GFN1-xTB (tight binding) run on monoclinic Sn4Si3C (space group Pm, no. 6) finished: bulk modulus B = 113 GPa
GGA-PBE run on rhombohedral In3AlO6 (space group R3, no. 146), +1.6% biaxial strain parallel to (0001) finished: lattice strain perpendicular to the (0001) planes = -1.321 %
r²SCAN run on CuAl2-type Zr2Rh, -2.25% biaxial (001) strain at constant perpendicular cell length finished: lowest optical phonon frequency at Γ (imaginary shown as negative) = 97.05 cm-1
GGA-PBE run on SnPbSi4Ge6 (space group Pm), -1.5% biaxial strain in the (010) plane finished: atomic volume = 24.3 A^3/atom
GGA-PBE run on tetragonal chromium mononitride (CrN) (space group I4/mmm, no. 139) (remark: doubtful) finished: density of electronic states g(E) within roughly 0.4 eV on either side of the Fermi level = 0.503 states/eV per atom
GGA-PBEsol run on rhombohedral ScGa2AlO6 (space group R3, no. 146), -2.25% biaxial (0001) strain at constant perpendicular cell length (remark: without LO-TO splitting) finished: highest optical phonon frequency at Γ = 722 cm-1
GGA-PBEsol run on rhombohedral copper cobaltite (CuCo2O4) (space group R3m, no. 160) finished: atomic volume = 9.3 A^3/atom
LAK run on cubic CdSc2O4 (space group Fd-3m, no. 227) (remark: doubtful: it includes the strain energy of another functional's geometry) finished: ΔE_f = -3.20 eV atom⁻¹